At the r²SCAN+rVV10 level, initially unpassivated, dimerized germanium (100) in the buckled p(2×2) structure, after adsorbing 0.8 sulfur atoms per nm² (1.28 nm² cell) (remark: this method missed its lab check on level shifts) shows a ΔV_vac relative to the unmodified surface, referenced to the bulk-like potential in the slab interior of 0.22 eV.